rutile stannic oxide, manganese atom occupying a tin lattice site, charge +1, spin 2, about C2v symmetry, nucleus: O with 1 Mn at 1.92 Å and 2 Sn at 2.09 to 2.11 Å, 1.92 Å from the atom with the most spin, mean of 4 alike by DFT-HSE06 => isotropic ¹⁷O hyperfine coupling a -1.16 MHz, axial ¹⁷O hyperfine coupling b (A∥ = a + 2b) -3.79 MHz, quadrupole coupling eQVzz/h of ¹⁷O 6.26 MHz, field-gradient asymmetry η 0.46, net spin on the atom (in its Voronoi cell) 0.031 electrons, net p spin on the atom (in its PAW sphere) 0.016 electrons
diffusion of the B interstitial or interstitialcy along the Σ5 (310)[001] symmetric tilt grain boundary in diamond-cubic Si, defect charge state 0 by DFT-PBEsol (remark: not checked against measurements) => migration barrier (along [001]) 0.90 eV, migration barrier (along [1-30]) 1.01 eV
zinc-blende InP (F-43m), Be on In's site next to Si on In's site, charge 0, Cs symmetry by DFT-r2SCAN (remark: further local modes may be missing; the cell may be too small) => mean distance from Be to 3 P neighbours (for the defect's Be, 64-site cell, one k-point) 2.264 Å, mean distance from Si to 4 P neighbours (for the defect's Si, 64-site cell, one k-point) 2.325 Å, net spin moment 0 μB
a-GaZnO (Ga:Zn = 1:2), O atom (bonded to 2 Ga and 1 Zn; 2.75 Å from the defect) at an O vacancy holding one H (charge -1; as H on metal; the missing O was bonded to 1 Ga and 3 Zn; nearest metals Zn at 1.8 Å, Zn at 1.9 Å, Zn at 1.9 Å, Ga at 2.3 Å and Zn at 3.2 Å) by LAK on r²SCAN geometries (remark: such values missed their lab check; a learned potential made the glass; metals trap two of the electrons, and in HSE06 such forms are almost never as stable as charge +1) => quadrupole coupling C_Q of ¹⁷O 5.00 MHz
a-InGaO (In:Ga = 1:5), O atom (bonded to 3 Ga at 1.83 to 1.95 Å) (the 2nd highest in coupling of 3 such), melt-quench model no. 7, without defects by HSE06 on r²SCAN geometries (remark: such values missed their lab check; a learned potential made the glass) => quadrupole coupling C_Q of ¹⁷O 5.84 MHz
hexagonal silicon carbide (SiC) (P6_3mc), B_i at the C-terminated core of the 90° Shockley partial of a basal-plane dislocation, 4H polytype, Burgers vector 1/3⟨1-100⟩, line along ⟨11-20⟩, glide plane (0001), core structure: glide set, with the double-period reconstruction, one defect per 12.3 Å of line by DFT-r2SCAN (remark: not checked against measurements) => transition level above the bulk valence band (+1/-1, at the core) 0.96 eV, transition level above the bulk valence band (+3/+2, in the bulk) 0.56 eV, transition level above the bulk valence band (+2/+1, in the bulk) 1.12 eV, transition level above the bulk valence band (+1/-1, in the bulk) 2.16 eV
missing O atom near the interface of a GeO2 film on Ge(110), 2-coordinated site (all Ge) in amorphous GeO2, 5.2 Å away from interface 1 by TASK (remark: one site in one model; the same calculation in HSE06 missed its lab check) => effective correlation energy U (charge +1) -1.25 eV
amorphous Ga2O3, O atom (bonded to 3 Ga; 2.55 Å from the defect) at an O vacancy holding one H (charge -1; as H on metal; the missing O was bonded to 3 Ga; nearest metals Ga at 1.4 Å, Ga at 1.7 Å, Ga at 2.1 Å, Ga at 3.1 Å and Ga at 3.5 Å) by DFT-r2SCAN (remark: such values missed their lab check; a learned potential made the glass; metals trap two of the electrons) => quadrupole coupling C_Q of ¹⁷O 5.15 MHz, field-gradient asymmetry η 0.37